Simulation summary

NH2NH adsorbed on Mo(110) precovered with 8.9 Cl per nm², 1.12 nm² cell
functional: rev-vdW-DF2
remark: the layer rearranges into a higher form than its reference, and a lower one may exist
q_Bader(ads): -0.40 e
Δφ on adsorption: -0.35 eV
highest-frequency harmonic mode of the adsorbate: 3318 cm-1

hexagonal Ru (ruthenium) (P6_3/mmc, No. 194), (2-1-10) slab, unreconstructed, terrace ending in a close pair of planes, vicinal to (10-10), second lowest-energy edge termination in PBEsol, whose least coordinated atom is Ru with 5 neighbours
functional: PBEsol
remark: not checked against measurements
surface formation energy: 3.99 J/m2